| Compound | Space group | System | Method | Thermopower at 900 K for a doping level of 1e+18 cm⁻³ [uV/K] | Thermopower at 900 K for a doping level of 1e+19 cm⁻³ [uV/K] | Thermopower at 900 K for a doping level of 1e+20 cm⁻³ [uV/K] | Thermopower at 900 K for a doping level of 1e+21 cm⁻³ [uV/K] |
|---|---|---|---|---|---|---|---|
| LaAl(BO₃)₂ | R3̄ | electrons as charge carriers | HSE06 + SOC | -826 | -628 | -429 | -230 |